First-principles data

## tetragonal Li$_{2}$ReO$_{3}$ [No. 123]
r2SCAN results
largest local moment: 1.20 μ_B
μ_0M_s: 0.00 T
energy by which FM order is favored over the best competing order: -378 meV per magnetic atom

## monoclinic ReNF [No. 14]
r2SCAN results
largest local moment: 0.24 μ_B
μ_0M_s: 0.00 T
abs(P(E$_{F}$)): 0.0 %
energy by which FM order is favored over the best competing order: -8 meV per magnetic atom

## tetragonal Co$_{5}$B$_{2}$P [No. 140]
PBEsol results
largest local moment: 0.51 μ_B
μ_0M_s: 0.30 T
abs(P(E$_{F}$)): 50 %
energy by which FM order is favored over the best competing order: 6 meV per magnetic atom

## rhombohedral Mn$_{3}$Si$_{2}$F$_{6}$ [No. 166]
r2SCAN+U results
largest local moment: 4.29 μ_B
μ_0M_s: 0.00 T
energy by which FM order is favored over the best competing order: -7 meV per magnetic atom

## orthorhombic Cs$_{3}$FeO$_{4}$ [No. 19]
r2SCAN+U results
remark: the magnetic order is undecided
largest local moment: 2.35 μ_B
μ_0M_s: 0.20 T
energy by which FM order is favored over the best competing order: 0.0 meV per magnetic atom

## rhombohedral Ni$_{5}$O$_{8}$ [No. 166]
r2SCAN+U results
largest local moment: 1.67 μ_B
μ_0M_s: 0.00 T
energy by which FM order is favored over the best competing order: -106 meV per magnetic atom

## monoclinic Li$_{2}$CoSiO$_{4}$ [No. 6]
r2SCAN+U results
largest local moment: 2.48 μ_B
μ_0M_s: 0.00 T
energy by which FM order is favored over the best competing order: -19.9 meV per magnetic atom

## triclinic TiCl$_{3}$ [No. 2]
r2SCAN+rVV10 results
largest local moment: 0.62 μ_B
μ_0M_s: 0.00 T

## orthorhombic SrFe$_{2}$N$_{3}$ [No. 36]
r2SCAN results
largest local moment: 2.64 μ_B
μ_0M_s: 0.00 T
abs(P(E$_{F}$)): 0.0 %
energy by which FM order is favored over the best competing order: -355.8 meV per magnetic atom

## MnAgRb$_2$F$_6$ [I4/mmm, no. 139]
r2SCAN+U results
largest local moment: 3.38 μ_B
μ_0M_s: 0.29 T
energy by which FM order is favored over the best competing order: 9 meV per magnetic atom

## AuGd$_3$N [Pm$\bar{3}$m, no. 221]
r2SCAN results
largest local moment: 7.04 μ_B
μ_0M_s: 2.40 T
abs(P(E$_{F}$)): 19 %
energy by which FM order is favored over the best competing order: 47 meV per magnetic atom

## tetragonal Fe$_{7}$Pd$_{5}$ [No. 123]
r2SCAN results
largest local moment: 3.58 μ_B
μ_0M_s: 1.63 T
abs(P(E$_{F}$)): 57 %
energy by which FM order is favored over the best competing order: 27 meV per magnetic atom